Computed values

Within scalar-relativistic r2SCAN, a pair of neutral Ga and Bi atoms in vacuum (lowest-energy spin-unrestricted solution found) is found to have a number of unpaired electrons (n<sub>α</sub> − n<sub>β</sub>) at r = 0.35 Å of 2, a number of unpaired electrons (n<sub>α</sub> − n<sub>β</sub>) at r = 0.6 Å of 2, a number of unpaired electrons (n<sub>α</sub> − n<sub>β</sub>) at r = 0.7 Å of 2, a number of unpaired electrons (n<sub>α</sub> − n<sub>β</sub>) at r = 0.8 Å of 0.00, a number of unpaired electrons (n<sub>α</sub> − n<sub>β</sub>) at r = 0.9 Å of 0.00 and a number of unpaired electrons (n<sub>α</sub> − n<sub>β</sub>) at r = 1 Å of 0.00.
a pair of neutral V and Cu atoms in vacuum (lowest-energy spin-unrestricted solution found) was studied in scalar-relativistic r2SCAN, where its number of unpaired electrons (n<sub>α</sub> − n<sub>β</sub>) at r = 1.1 Å equals 4, its number of unpaired electrons (n<sub>α</sub> − n<sub>β</sub>) at r = 1.2 Å equals 4, its number of unpaired electrons (n<sub>α</sub> − n<sub>β</sub>) at r = 1.3 Å equals 4, its number of unpaired electrons (n<sub>α</sub> − n<sub>β</sub>) at r = 1.4 Å equals 4, its number of unpaired electrons (n<sub>α</sub> − n<sub>β</sub>) at r = 1.5 Å equals 4 and its number of unpaired electrons (n<sub>α</sub> − n<sub>β</sub>) at r = 1.6 Å equals 4.